## (NH4)3P3O6N3H3·H2O [P2_1, monoclinic]
r2SCAN+rVV10 results
mean Bader basin volume V_Bader of P: 3.2 Å^3
mean Bader basin volume V_Bader of O: 18.0 Å^3
mean Bader basin volume V_Bader of N: 16.6 Å^3
mean Bader basin volume V_Bader of H: 2.4 Å^3

## CoGe2MnY [I-4m2, tetragonal]
r²SCAN results
mean Bader basin volume V_Bader of Y: 15.5 Å^3
mean Bader basin volume V_Bader of Mn: 13.0 Å^3
mean Bader basin volume V_Bader of Co: 14.7 Å^3
mean Bader basin volume V_Bader of Ge: 20.4 Å^3

## C15H17ClN2 [P-1, triclinic]
r2SCAN+rVV10 results
mean Bader basin volume V_Bader of C: 9.0 Å^3
mean Bader basin volume V_Bader of H: 6.6 Å^3
mean Bader basin volume V_Bader of N: 16.8 Å^3
mean Bader basin volume V_Bader of Cl: 30.1 Å^3

## Cs2O7P2Rb2 [C2/m, monoclinic]
r²SCAN results
mean Bader basin volume V_Bader of Cs: 33.2 Å^3
mean Bader basin volume V_Bader of Rb: 25.4 Å^3
mean Bader basin volume V_Bader of P: 3.0 Å^3
mean Bader basin volume V_Bader of O: 17.6 Å^3

## BaF6Th [P-1, triclinic]
r²SCAN results
mean Bader basin volume V_Bader of Ba: 24.0 Å^3
mean Bader basin volume V_Bader of Th: 16.5 Å^3
mean Bader basin volume V_Bader of F: 14.9 Å^3

## Br5In3Sn [P2_12_12_1, orthorhombic]
r2SCAN+rVV10 results
mean Bader basin volume V_Bader of In: 28.5 Å^3
mean Bader basin volume V_Bader of Sn: 24.2 Å^3
mean Bader basin volume V_Bader of Br: 34.7 Å^3

## P2RhSrTi [I-4m2, tetragonal]
r²SCAN results
mean Bader basin volume V_Bader of Sr: 19.0 Å^3
mean Bader basin volume V_Bader of Ti: 10.0 Å^3
mean Bader basin volume V_Bader of Rh: 19.7 Å^3
mean Bader basin volume V_Bader of P: 24.2 Å^3

## AgInMoO5 [C2/c, monoclinic]
r²SCAN results
mean Bader basin volume V_Bader of Ag: 20.0 Å^3
mean Bader basin volume V_Bader of In: 11.9 Å^3
mean Bader basin volume V_Bader of Mo: 11.0 Å^3
mean Bader basin volume V_Bader of O: 15.3 Å^3

## C19H10AuClF4NPS [P-1, triclinic]
r2SCAN+rVV10 results
mean Bader basin volume V_Bader of N: 15.5 Å^3
mean Bader basin volume V_Bader of H: 6.3 Å^3
mean Bader basin volume V_Bader of Au: 32.0 Å^3
mean Bader basin volume V_Bader of C: 10.6 Å^3
mean Bader basin volume V_Bader of P: 9.3 Å^3
mean Bader basin volume V_Bader of S: 24.8 Å^3

## CsO6TeU [Imma, orthorhombic]
r²SCAN results
mean Bader basin volume V_Bader of Cs: 39.2 Å^3
mean Bader basin volume V_Bader of U: 15.4 Å^3
mean Bader basin volume V_Bader of Te: 8.4 Å^3
mean Bader basin volume V_Bader of O: 15.7 Å^3

## K3NdO8V2 [P2_1/m, monoclinic]
r²SCAN results
mean Bader basin volume V_Bader of K: 19.1 Å^3
mean Bader basin volume V_Bader of Nd: 16.5 Å^3
mean Bader basin volume V_Bader of V: 7.3 Å^3
mean Bader basin volume V_Bader of O: 16.6 Å^3

## Pd2ScSi2 [Cmc2_1, orthorhombic]
r²SCAN results
mean Bader basin volume V_Bader of Sc: 11.7 Å^3
mean Bader basin volume V_Bader of Pd: 19.0 Å^3
mean Bader basin volume V_Bader of Si: 15.1 Å^3

## Au2PtSc [I4/mmm, tetragonal]
r²SCAN results
mean Bader basin volume V_Bader of Sc: 9.8 Å^3
mean Bader basin volume V_Bader of Pt: 20.3 Å^3
mean Bader basin volume V_Bader of Au: 19.1 Å^3

## AlNiZr [P-62m, hexagonal]
r²SCAN results
mean Bader basin volume V_Bader of Zr: 14.3 Å^3
mean Bader basin volume V_Bader of Ni: 22.0 Å^3
mean Bader basin volume V_Bader of Al: 11.1 Å^3

## Ag4Br9Rb3 [R-3m, rhombohedral]
r2SCAN+rVV10 results
mean Bader basin volume V_Bader of Rb: 29.5 Å^3
mean Bader basin volume V_Bader of Ag: 18.9 Å^3
mean Bader basin volume V_Bader of Br: 34.4 Å^3

## Cl4FeSr [I4_122, tetragonal]
r2SCAN+U+rVV10 results
mean Bader basin volume V_Bader of Sr: 18.4 Å^3
mean Bader basin volume V_Bader of Fe: 13.8 Å^3
mean Bader basin volume V_Bader of Cl: 34.5 Å^3

## C10H14Cl6S2Sb2 [P21/c]
r2SCAN+rVV10 results
mean Bader basin volume V_Bader of Sb: 20.2 Å^3
mean Bader basin volume V_Bader of C: 9.5 Å^3
mean Bader basin volume V_Bader of H: 6.5 Å^3
mean Bader basin volume V_Bader of S: 27.6 Å^3
mean Bader basin volume V_Bader of Cl: 32.5 Å^3

## Ac2Br2Si [P-3m1, trigonal]
r2SCAN+rVV10 results
mean Bader basin volume V_Bader of Ac: 27.9 Å^3
mean Bader basin volume V_Bader of Si: 41.2 Å^3
mean Bader basin volume V_Bader of Br: 40.8 Å^3

## Au6BaGa2Ge2 [P-1, triclinic]
r²SCAN results
mean Bader basin volume V_Bader of Ba: 29.5 Å^3
mean Bader basin volume V_Bader of Au: 26.6 Å^3
mean Bader basin volume V_Bader of Ga: 13.6 Å^3
mean Bader basin volume V_Bader of Ge: 19.1 Å^3

## Ba6O15Rh5 [R32, rhombohedral]
r²SCAN results
mean Bader basin volume V_Bader of Ba: 23.1 Å^3
mean Bader basin volume V_Bader of Rh: 11.7 Å^3
mean Bader basin volume V_Bader of O: 13.0 Å^3

## AuS2Sb [R-3m, rhombohedral]
r2SCAN+rVV10 results
mean Bader basin volume V_Bader of Au: 32.5 Å^3
mean Bader basin volume V_Bader of Sb: 20.2 Å^3
mean Bader basin volume V_Bader of S: 25.9 Å^3

## AsC2Sc6Se3 [C2/m, monoclinic]
r²SCAN results
mean Bader basin volume V_Bader of Sc: 10.5 Å^3
mean Bader basin volume V_Bader of C: 19.8 Å^3
mean Bader basin volume V_Bader of As: 27.2 Å^3
mean Bader basin volume V_Bader of Se: 27.8 Å^3

## HfZr2Ni2Pd2As4 [Pm]
r²SCAN results
mean Bader basin volume V_Bader of Hf: 13.8 Å^3
mean Bader basin volume V_Bader of Zr: 13.8 Å^3
mean Bader basin volume V_Bader of Ni: 13.3 Å^3
mean Bader basin volume V_Bader of Pd: 18.0 Å^3
mean Bader basin volume V_Bader of As: 20.9 Å^3

## AsBa6I3Po2 [C2/m, monoclinic]
r2SCAN+rVV10 results
mean Bader basin volume V_Bader of Ba: 31.1 Å^3
mean Bader basin volume V_Bader of As: 48.6 Å^3
mean Bader basin volume V_Bader of Po: 57.7 Å^3
mean Bader basin volume V_Bader of I: 53.9 Å^3